Simulation summary

Within r2SCAN, TbCr2Si2 (I4/mmm) is found to have an ωp of 3.08 eV, a vF,rms of 3.74 ×10⁵ m/s, a ρλ of 21.2 ×10⁻¹⁶ Ω m², a minimum plasma energy ħω_p of 2.65 eV, a maximum plasma energy ħω_p of 3.27 eV and a ρλ product along the best axis of 19.4 ×10⁻¹⁶ Ω m².
Within r2SCAN+rVV10, Sn6SbAs2Te3 (C2/m) is found to have an ωp of 5.35 eV, a vF,rms of 7.58 ×10⁵ m/s, a ρλ of 14.4 ×10⁻¹⁶ Ω m², a minimum plasma energy ħω_p of 4.93 eV, a maximum plasma energy ħω_p of 5.63 eV and a ρλ product along the best axis of 13.3 ×10⁻¹⁶ Ω m².
Within r2SCAN, Ag6In2Al (C2/c) is found to have an ωp of 6.77 eV, a vF,rms of 10.7 ×10⁵ m/s, a ρλ of 12.2 ×10⁻¹⁶ Ω m², a minimum plasma energy ħω_p of 5.97 eV, a maximum plasma energy ħω_p of 7.38 eV and a ρλ product along the best axis of 10.8 ×10⁻¹⁶ Ω m².
Within r2SCAN, In5Ga4Sn (Cm) is found to have an ωp of 7.46 eV, a vF,rms of 11.5 ×10⁵ m/s, a ρλ of 10.8 ×10⁻¹⁶ Ω m², a minimum plasma energy ħω_p of 6.82 eV, a maximum plasma energy ħω_p of 8.18 eV and a ρλ product along the best axis of 9.20 ×10⁻¹⁶ Ω m².
Within r2SCAN, Sc2AgAu2 (P4/mbm) is found to have an ωp of 4.10 eV, a vF,rms of 4.85 ×10⁵ m/s, a ρλ of 15.3 ×10⁻¹⁶ Ω m², a minimum plasma energy ħω_p of 3.73 eV, a maximum plasma energy ħω_p of 4.75 eV and a ρλ product along the best axis of 13.0 ×10⁻¹⁶ Ω m².
Within r2SCAN, Sc3ZrCo (C2/m) is found to have an ωp of 2.43 eV, a vF,rms of 2.21 ×10⁵ m/s, a ρλ of 19.7 ×10⁻¹⁶ Ω m², a minimum plasma energy ħω_p of 1.90 eV, a maximum plasma energy ħω_p of 3.07 eV and a ρλ product along the best axis of 13.0 ×10⁻¹⁶ Ω m².
Within r2SCAN+rVV10, Ba4AuSe3 (Pm-3m) is found to have an ωp of 1.86 eV, a vF,rms of 3.95 ×10⁵ m/s, a ρλ of 57.4 ×10⁻¹⁶ Ω m² and a current spin polarization of 100 %.
Within r2SCAN, Sn2GeAsP2 (Fmm2) is found to have an ωp of 6.82 eV, a vF,rms of 12.5 ×10⁵ m/s, a ρλ of 13.9 ×10⁻¹⁶ Ω m², a minimum plasma energy ħω_p of 2.66 eV, a maximum plasma energy ħω_p of 8.14 eV and a ρλ product along the best axis of 9.73 ×10⁻¹⁶ Ω m².
Within r2SCAN, La2CoGa6 (Fm-3m) is found to have an ωp of 2.78 eV, a vF,rms of 4.20 ×10⁵ m/s and a ρλ of 29.1 ×10⁻¹⁶ Ω m².
Na2Cu2MnTe4 (C2/m) was studied in r2SCAN, where its ωp equals 2.33 eV, its vF,rms equals 3.41 ×10⁵ m/s, its ρλ equals 34.3 ×10⁻¹⁶ Ω m², its minimum plasma energy ħω_p equals 1.57 eV, its maximum plasma energy ħω_p equals 3.04 eV and its ρλ product along the best axis equals 23.0 ×10⁻¹⁶ Ω m².
Within r2SCAN, YGe2 (Cmmm) is found to have an ωp of 3.62 eV, a vF,rms of 6.16 ×10⁵ m/s, a ρλ of 25.4 ×10⁻¹⁶ Ω m², a minimum plasma energy ħω_p of 2.84 eV, a maximum plasma energy ħω_p of 4.15 eV and a ρλ product along the best axis of 20.3 ×10⁻¹⁶ Ω m².
La2Pd3InSn4 (P-4m2) was studied in r2SCAN, where its ωp equals 4.04 eV, its vF,rms equals 6.31 ×10⁵ m/s, its ρλ equals 20.2 ×10⁻¹⁶ Ω m², its minimum plasma energy ħω_p equals 2.71 eV, its maximum plasma energy ħω_p equals 4.56 eV and its ρλ product along the best axis equals 16.2 ×10⁻¹⁶ Ω m².
Within r2SCAN, Au6Sn12Ge (R-3) is found to have an ωp of 3.75 eV, a vF,rms of 6.55 ×10⁵ m/s, a ρλ of 24.5 ×10⁻¹⁶ Ω m², a minimum plasma energy ħω_p of 3.63 eV, a maximum plasma energy ħω_p of 3.99 eV and a ρλ product along the best axis of 22.0 ×10⁻¹⁶ Ω m².
ZrCoRu2B (P4/mmm) was studied in r2SCAN, where its ωp equals 3.15 eV, its vF,rms equals 3.37 ×10⁵ m/s, its ρλ equals 18.7 ×10⁻¹⁶ Ω m², its minimum plasma energy ħω_p equals 3.10 eV, its maximum plasma energy ħω_p equals 3.24 eV and its ρλ product along the best axis equals 16.6 ×10⁻¹⁶ Ω m².
Y4Pd3Ge (Pmm2) was studied in r2SCAN, where its ωp equals 3.31 eV, its vF,rms equals 3.79 ×10⁵ m/s, its ρλ equals 19.3 ×10⁻¹⁶ Ω m², its minimum plasma energy ħω_p equals 1.88 eV, its maximum plasma energy ħω_p equals 3.97 eV and its ρλ product along the best axis equals 13.9 ×10⁻¹⁶ Ω m².
Within r2SCAN, Sr2CaAl (P4/mmm) is found to have an ωp of 3.34 eV, a vF,rms of 4.57 ×10⁵ m/s, a ρλ of 22.3 ×10⁻¹⁶ Ω m², a minimum plasma energy ħω_p of 3.23 eV, a maximum plasma energy ħω_p of 3.54 eV and a ρλ product along the best axis of 19.4 ×10⁻¹⁶ Ω m².